Calculated properties

BaCo$_2$P$_2$O$_8$ (P$\bar{3}$), neutral P-site vacancy, 39 atoms per supercell by DFT (r2SCAN) -> total spin magnetic moment of the cell 23 Bohr magnetons, maximum spin magnetic moment on a single atom 2.863 Bohr magnetons
BaHAt (P4/nmm), (100) surface, 11.8 Å film by r²SCAN+SOC (remark: doubtful: it includes the strain energy of another functional's geometry) -> surface formation energy 0.37 J/m2
Ba4PdCuZn2 (P-6m2), (11-20) surface, 8.9 Å film by PET-OMat-S (machine-learned potential) -> surface formation energy 0.35 J/m2
intermetallic TiPd$_6$In (P4/mmm), neutral Pd-site vacancy (next to 2 In, 8 Pd and 2 Ti), 32-atom cell, chemical potentials of the pure elements by PET-OMAD-S (machine-learned potential) -> defect formation enthalpy ΔH$_f$ 1.77 eV
TeSeO4 (Pmc21) by evGW@r²SCAN -> median energy of optical transitions 9.034 eV
intermetallic ScWCr$_4$ (F$\bar{4}$3m), neutral Sc on the Cr site, 24 atoms per supercell by hybrid DFT (HSE06) -> electronic DOS in a window of about ±0.4 eV centered on the Fermi energy 0.373 states/eV per atom
intermetallic YbPb$_3$, (111)-oriented slab, thickness ≈ 8 Å, In substituted for the outermost Pb by DFT-PBEsol -> mean nearest-neighbour distance 3.316 angstrom, thickness t measured between outermost atomic centres 5.497 angstrom, minimum distance d$_{min}$ from a substitution site to any atom in the rest of the slab 3.364 angstrom
titanium iron antimonide (Ti$_{10}$FeSb$_5$) (C2), neutral Sb-site vacancy (next to 2 Fe and 8 Ti), 32 atoms per supercell by PBEsol+DMFT -> long-time d-shell moment in the paramagnet (maximum over sites) 0.339 Bohr magnetons, largest instantaneous d-electron local moment 1.844 Bohr magnetons
zirconium niobium nitride (ZrNb$_2$N) (P4/nmm), (101) slab, film 9.4 angstroms in thickness by r²SCAN+SOC -> electronic DOS in a window of about ±0.2 eV centered on the Fermi energy 0.816 states/eV per atom
face-centered cubic rhodium metal(001) surface, film 9.4 angstroms in thickness by DFT-PBEsol -> work function φ 5.20 eV; vs measured: Rh (fcc, Fm-3m): work function = 4.98 eV (298 K)
Ti2ZnAl (P4/mmm), neutral Ti-on-Zn antisite, 32-atom cell, from the pure elements by DFT-PBEsol -> defect formation enthalpy ΔH$_f$ 0.87 eV
barium lanthanum oxide (Ba$_3$LaO$_4$) (I4/mmm), (100) slab, film 10.7 angstroms in thickness by DFT (r2SCAN) -> surface formation energy 0.37 J/m2
iron bismuth oxide (FeBiO$_4$) (Cmmm) by PET-OMat-S (machine-learned potential) -> volume per atom 12.7 Å³ per atom
CsTe2O6 (Fd-3m), neutral H interstitial, 36-atom cell, from the pure elements by TM (remark: doubtful: it includes the strain energy of another functional's geometry) -> defect formation enthalpy ΔH$_f$ 0.08 eV
intermetallic Zr$_5$In(010) surface (Cmmm), film 6.8 angstroms in thickness by HISS -> electronic DOS in a window of about ±0.2 eV centered on the Fermi energy 1.520 states/eV per atom
palladium tin sulfide (Pd$_3$Sn$_2$S$_2$) (I2$_1$3), Bi incorporated on the Sn sublattice, site fraction 1/8 by DFT (r2SCAN) (remark: doubtful: the cell may not be fully relaxed) -> lattice parameter a 8.245 angstrom, lattice volume change on a per-atom basis 0.726 %
gallium aluminum phosphide (Ga$_5$Al$_3$P$_8$) (Pmm2) by hybrid DFT (HSE06) -> theoretical largest eigenvalue gap in the neighborhood of the Fermi level 2.163 eV, theoretical ε(lowest unoccupied) − ε(highest occupied) 2.163 eV
intermetallic ScFe$_5$Ga$_7$ (Cm) by hybrid DFT (HSE06) -> electronic DOS in a window of about ±0.4 eV centered on the Fermi energy 0.284 states/eV per atom, near-E$_F$ spin polarization -22.51 %, maximum spin magnetic moment on a single atom 2.976 Bohr magnetons
LaAlGe2 (Cmcm), (001) surface, 7.1 Å film by DFT-PBEsol -> work function φ 3.59 eV
indium gallium sulfide (InGaS$_3$) (Cmc2$_1$) by PBEsol+D3(BJ) -> electron effective mass m* 0.20 m0
WMo$_3$Se$_5$Te$_3$ (Pm) by HSE03 -> theoretical largest eigenvalue gap in the neighborhood of the Fermi level 1.100 eV, theoretical ε(lowest unoccupied) − ε(highest occupied) 1.100 eV
scandium indium aluminum nitride (ScIn$_2$AlN$_4$) (R3m), (11$\bar{2}$0) slab, film 6.3 angstroms in thickness by DFT (r2SCAN) -> mean nearest-neighbour distance 2.050 angstrom, slab thickness d between the centres of the outermost atoms 4.953 angstrom, shortest interatomic distance 1.849 angstrom
intermetallic PdIn (P6/mmm), neutral interstitial He, 36-atom supercell, In-rich conditions by DFT (r2SCAN) -> defect formation enthalpy ΔH$_f$ 0.61 eV
intermetallic SrCa$_2$Ga$_2$ (P4/mbm) by r²SCAN+SOC (remark: doubtful) -> electronic DOS in a window of about ±0.4 eV centered on the Fermi energy 0.692 states/eV per atom
niobium nitride (Nb$_3$N) (Pnma), (100) slab, film 11.0 angstroms in thickness by hybrid DFT (HSE06) -> work function φ 3.58 eV
CsFe$_2$SbP (Cmcm) by TM (remark: doubtful: it includes the strain energy of another functional's geometry) -> formation energy referenced to the I4/mmm phases of CsFe$_2$P$_2$ and CsFe$_2$Sb$_2$ 85.22 meV per atom
ScSb$_5$Se$_3$Te$_6$ (P1), neutral Te-site vacancy (site 1 of 6), 30-atom cell, chemical potentials of the pure elements by r²SCAN+D3(BJ) -> defect formation enthalpy ΔH$_f$ 1.74 eV
Sn2Se3 (R-3m), sheet, 1 layer by HISS (remark: doubtful) -> work function φ 5.21 eV
MnAlSi (I4mm), (110) surface, 6.4 Å film by DFT (r2SCAN) (remark: doubtful) -> surface formation energy 1.69 J/m2
ZrNi2Si2 (I4/mmm), Sn substituting for Ni, 1 in 10 by DFT-PBEsol -> ΔE$_{sub}$ 3.01 eV
InGaPSb(010) surface (Cm), film 10.6 angstroms in thickness by MS-B86bl (remark: doubtful: it includes the strain energy of another functional's geometry) -> surface formation energy 0.39 J/m2
RuPtAl2 (P4/mmm) by hybrid DFT (HSE06) -> electronic DOS in a window of about ±0.4 eV centered on the Fermi energy 0.117 states/eV per atom